Calculated properties

| crystal | symmetry | system | theory | remark | result |
|---|---|---|---|---|---|
| Co4Ru3Ge2Si2 | No. 156 | substitutional Mn on the Ru site (7-fold site), 1 of 9 replaced | r2SCAN meta-GGA | - | a 3.957 Å; c lattice constant 10.54 Å; average nearest-neighbor distance at the 7-coordinate dopant site 2.481 Å; volumetric strain based on volume per atom 0.182 % |
| intermetallic WFePt2(100) surface | No. 139 | 3.8-Å-thick slab | r2SCAN meta-GGA | doubtful: it includes the strain energy of another functional's geometry | E_surf 2.4 J/m² |
| PtSbTe(001) surface | No. 198 | 13.1-Å-thick slab | HSE06 hybrid DFT | - | theoretical band gap 0.0 eV |
| ScZr4In | Cmmm | - | r²SCAN+SOC | doubtful: it includes the strain energy of another functional's geometry | ΔH_f -0.2 eV/atom |